{"formula": "Ba2 Cd1 H6", "sg": "P3̄m1", "xc": "DFT (r2SCAN)", "static dielectric constant": 18}
{"formula": "NaRhF6", "sg": "R-3", "xc": "r2SCAN+rVV10", "magnetic moment [μB per atom]": 0.2}
{"formula": "Al1 Ga1 O4 Po1", "sg": "I4̄m2", "xc": "r2SCAN+D4", "lowest optical phonon at the zone centre (negative if imaginary) [cm⁻¹]": 20.49, "mean electronic relative permittivity": 3.503, "long-wavelength refractive index (mean over directions)": 1.872}
{"formula": "hexagonal Mg₃BN₃", "case": "[11̄00] axis strained uniaxially by +3%", "xc": "mBEEF", "energy relative to the unstrained cell [meV/atom]": 4.161, "uniaxial stress, positive in tension [GPa]": 3.881}
{"formula": "Ag1 Au2 In1", "sg": "P4/mmm", "xc": "DFT (LDA)", "density of states within about 0.2 eV of the Fermi level [states/eV per atom]": 0.275, "mean Fermi velocity [10⁵ m/s]": 11.89}
{"formula": "C6 Si5 Zr1", "sg": "R3", "xc": "hybrid DFT (HSE06)", "calculated smallest direct gap [eV]": 2.803}
{"formula": "Mg2 N1 Sb1", "sg": "R3̄m", "xc": "HSE12+SOC", "volume [Å³ per atom]": 16}
{"formula": "Fe2 Mn1 Ni1", "sg": "I4/mmm", "case": "+2% biaxial strain parallel to (001)", "xc": "MEAM (force field)", "remark": "without LO-TO splitting", "highest zone-center phonon [cm⁻¹]": 234}